Simulation summary

Within r2SCAN+SOC, In₂Al₃P₄Sb [Cm] is found to have a hole effective mass (harmonic mean over directions) of 0.275 m_0.

SnHgSe₂ [R3m] was studied in rVV10, where its hole effective mass (harmonic mean over directions) equals 0.532 m_0, its Hill-averaged shear modulus GH equals 8.53 GPa, its E_VRH equals 22.59 GPa, its elastic stiffness constant C11 equals 36.60 GPa and its elastic stiffness constant C12 equals 17.37 GPa.